PdNi6Cu2In3 (space group P3m1)
functional: MS1
DOS near EF (about ±0.4 eV): 0.772 states/eV per atom

CaIr2In9 (space group P6/mmm)
functional: r2SCAN
enthalpy of formation: -0.29 eV/atom

CrCu3 (space group Pmmn), under biaxial strain of +2% in the (001) plane
functional: PBEsol
DOS near EF (about ±0.2 eV): 0.556 states/eV per atom
maximum atom-resolved spin moment: 2.938 μ_B
E_strain: 6.446 meV atom⁻¹
mean in-plane normal stress in the tension-positive convention: 4.403 GPa

CdCoO2 (space group P4/mmm)
functional: MACE-MPA-0 (machine-learned potential)
average volume per atom: 12.1 Å³ per atom